Simulation summary

Calculations on KTlBeBr4 (space group P21/m) with r²SCAN+rVV10 yield a formation energy of -1.37 eV/atom.
With r²SCAN, we obtain for IrPtGe2 (space group Pmn21) an interband ε2 averaged over 800–2500 nm of 9.9.
With r²SCAN+rVV10, we obtain for BaLaMnSe3 (space group Cmcm) a per-atom electron population of the occupied Ba(5p) states of 6.0, an EF-referenced center of mass of the occupied Ba 5p partial DOS of -14.67 eV, a per-atom electron population of the occupied La(5d) states of 2.1, a per-atom electron population of the occupied La(4f) states of 0.2, an EF-referenced center of mass of the occupied La 4f partial DOS of -3.03 eV and a per-atom electron population of the occupied Mn(3d) states of 5.5.
Calculations on Sc2TiCo3 (space group Cmmm) with r²SCAN yield an average Bader charge of Sc of 1.43 e, an average Bader charge of Ti of 1.29 e and an average Bader charge of Co of -1.39 e.
With r²SCAN, we obtain for CoIrGa2 (space group P4/mmm) a largest sphere-integrated spin magnetic moment of 1.26 μ_B.
With r²SCAN+U+rVV10, we obtain for Fe(CO3)(O2) (space group P1) an average electron effective mass of 18.00 mₑ.
Calculations on Mo12Al3Si (space group Pmmm) with r²SCAN yield a ρ × λ (worst axis) of 15.5 ×10⁻¹⁶ Ω m².
Calculations on Ba3Ag4In7 (space group C2/m) with r²SCAN yield a per-atom electron population of the occupied In(5p) states of 2.4 and an EF-referenced center of mass of the occupied In 5p partial DOS of -2.40 eV.
Calculations on Cs2PdPt3O6 (space group R-3m) with r²SCAN shifted to the HSE06 gap with spin–orbit coupling yield a computed absorption threshold measured from the band-gap energy of 0.47 eV, a direct absorption onset at α = 10 μm⁻¹ of 1.44 eV, a direct-transition absorption coefficient α(589 nm) of 4.7 per μm and a theoretical maximum power conversion efficiency of a 0.5 μm thick solar cell from direct absorption of 18.6 %.
With r²SCAN+rVV10 shifted to the HSE06 gap, we obtain for La2Hf2O5Te2 (space group I4/mmm) a static index of refraction (electronic only) of 2.48, an ε_inf of 6.16, a real part of the complex refractive index at 589 nm of 2.75, a long-wavelength refractive-index anisotropy of 0.054, a 589 nm birefringence of 0.191 and a direct absorption onset at α = 1 μm⁻¹ of 2.20 eV.
With r²SCAN+rVV10 shifted to the HSE06 gap, we obtain for Rb2NaTlBr4 (space group P2/m) a refractive index at 589 nm for light polarized almost perpendicular to the bc plane of 1.80, a refractive index along the b axis at 589 nm of 1.81 and a refractive index at 589 nm at 9° to the c axis of 1.83.
With r²SCAN, we obtain for Ba3Zn2Ge4 (space group C2/m) a second-order elastic constant C44 of 38.5 GPa, a second-order elastic constant C55 of 34.5 GPa, a second-order elastic constant C66 of 39.5 GPa, a second-order elastic constant C15 of -1.0 GPa, a second-order elastic constant C25 of -1.5 GPa and a second-order elastic constant C35 of -5.5 GPa.